First-principles data

With DD-r²SCAN, we obtain for Cl on O's site in monoclinic ZrO2 (P21/c) (on the O site with 3 Zr neighbours at a mean 2.09 Å, net spin 1 μB at charge +2 and 0 μB at charge +1) (remark: one charge is never the lowest (negative U); such values missed their lab check) a vertical transition energy for radiative electron capture, initial charge state +2 of 3.78 eV.